Computed values

When NaMoO₃ in Pm-3m is calculated with r²SCAN (remark: the magnetic order is undecided), the site magnetic moment (max.) is 0.09 μ_B, the volume magnetization μ0M is 0.03 T, the spin polarization ratio at the Fermi energy (absolute value) is 5 % and the magnetic energy difference ΔE = E_other − EFM (lowest-energy other order) is 1 meV per magnetic atom.